First-principles data

With r2SCAN, we obtain for the (010) surface of Nb3WIr2Pt6 [C2] a surface energy of 2.49 J/m².

With r2SCAN, we obtain for ThHf2N4 [Cmcm] a density of 11.52 g/cm³, an energy above competing phases of -40 meV/atom, a cohesive energy of 7.30 eV/atom and a states at Fermi level of 0.02 per eV per atom.